Calculated properties

PBEsol run on CoPt2Cu2 [R3m, no. 160], +3% uniaxial strain along [11-20], other dimensions held finished: ⟨dNN⟩ = 2.575 Å, distance from platinum to the closest atom in its first coordination shell = 2.595 Å, d_max from Pt to its first coordination shell = 2.745 Å
PBEsol run on gallium monoarsenide [Fm-3m, no. 225], on the lattice of InAs finished: ⟨dNN⟩ = 2.827 Å, mean bond length between the Ga site and its 6 nearest neighbours = 2.827 Å
PBEsol run on MoSnS4 [P-4m2], on the lattice of HfSnS4 finished: ⟨dNN⟩ = 2.570 Å, mean bond length between the Mo site and its 4 nearest neighbours = 2.419 Å
r²SCAN run on boron monophosphide [F-43m, no. 216], on the lattice of BAs finished: ⟨dNN⟩ = 2.071 Å, mean bond length between the P site and its 4 nearest neighbours = 2.071 Å